{"compound": "SiH3(NMe2) adsorbed on Si(100)-(2×1), with one H on each dimer atom", "system": "molecular adsorption, coverage 0.85 nm⁻²", "method": "RPA@PBEsol//r²SCAN+rVV10", "remark": "not checked against measurements", "adsorption energy (negative if bound) [eV]": -0.27}
{"compound": "Hf(NEt2)4 adsorbed on α-cristobalite SiO2(101) with 2.4 OSiMe3 and 2.4 OH per nm²", "system": "molecular adsorption, coverage 0.61 nm⁻²", "method": "RPBE-D3//r²SCAN+rVV10", "remark": "not checked against measurements; one of several forms of this termination", "adsorption energy (negative if bound) [eV]": -0.85}
{"compound": "MoO2I2 on C/Mo(110) at an C precoverage of 8.9 atoms/nm²", "system": "surface cell area 1.12 nm²", "method": "r²SCAN+rVV10//rev-vdW-DF2", "remark": "the same calculation in rev-vdW-DF2 missed its lab check on clean surfaces; the surface itself rearranges; the layer rearranges into a higher form than its reference, and a lower one may exist; it may split as it lands; the layer has a lower arrangement that the search missed; may include a further rebuilding of the surface", "adsorption energy (negative if bound) [eV]": -7.14}
{"compound": "HfI4 adsorbed on W(110), with half a layer of O in threefold hollows (2×1)", "system": "coverage 0.88 per nm², intact", "method": "rev-vdW-DF2", "remark": "not checked against measurements", "adsorption energy (negative if bound) [eV]": -3.04}
{"compound": "EtOH adsorbed on fluorinated α-Al2O3(0001), with 15.3 bridging F per nm²", "system": "molecular adsorption, coverage 0.73 nm⁻²", "method": "HSE06-D3//r²SCAN+rVV10", "remark": "not checked against measurements", "adsorption energy (negative if bound) [eV]": -0.29}
{"compound": "adsorbed SiBr3CH3 on Si-terminated C54-TiSi2(111)", "method": "rev-vdW-DF2", "remark": "this method missed its lab check", "adsorption energy (negative if bound) [eV]": -0.47, "formation energy (against CH4(g), SiH4(g), HBr(g) and H2(g)) [eV]": -2.72}
{"compound": "HfCp(NMe2)3 adsorbed on hydroxylated monoclinic HfO2(-111), with 2.3 terminal OH, 2.3 bridging OH and 2.3 H2O per nm²", "system": "molecular adsorption, coverage 0.76 nm⁻²", "method": "RPBE-D3//r²SCAN+rVV10", "remark": "not checked against measurements", "adsorption energy (negative if bound) [eV]": -1.05}
{"compound": "N2H4 adsorbed on Ru(0001) precovered with 0.6 cymene per nm²", "system": "1.59 nm² cell, cymene: p-cymene", "method": "RPBE//rev-vdW-DF2", "remark": "the same calculation in rev-vdW-DF2 missed its lab check on clean surfaces", "adsorption energy (negative if bound) [eV]": -0.51}
{"compound": "SiCl4 adsorbed on H-terminated Ge(111), with one H on each top Ge atom", "system": "molecular adsorption, coverage 0.80 nm⁻²", "method": "HSE06-D3//r²SCAN+rVV10", "remark": "not checked against measurements", "adsorption energy (negative if bound) [eV]": -0.43}